Crystal, Space group, Case, Method, Electron affinity [eV]
C20H26CoF8N4O10, P-1, "(110) surface, ending in half a plane of H over F (out of OFH), O (out of COH), H (out of H2N), F (out of FH2), COH (out of C2OH), O, CoC2, O, C2O (out of C2OH) and FH2, from the bulk band edges", r²SCAN+rVV10, 2.83
GaP2O6F(10-1) slab, C2/c, "top layer PO, then GaO4F, from the bulk band edges", DFT-r2SCAN, 4.72
Ca4Ta2O9(10-2) slab, P2_1/c, "top layer Ca2O, then O, from the bulk band edges", DFT-HSE06, 0.32
Ba3TaAs3O(001) slab, Pnma, "top layer Ba3As, then 2 As, from the bulk band edges", DFT-HSE06, 1.88
Ba3GaS4Br(100) slab, Pnma, "top layer Br, then S, from the bulk band edges", DFT-HSE06, 2.35
C10H12CdN4O4(01-1) slab, P-1, "top layer H, then N, H, H, CNH (out of CONH), C, H, 2 C (out of C3O), 2 H, C3O, CON (out of CONH), H and N, from the bulk band edges", r²SCAN+rVV10, 1.29
LuAlO3(121) slab, Imma, "top layer 2 O, then O, from the bulk band edges", DFT-HSE06, 1.54
Zn2Si2SbAs3(001) slab, C2, "top layer a half layer of Sb, then Zn, from the bulk band edges", DFT-HSE06, 3.45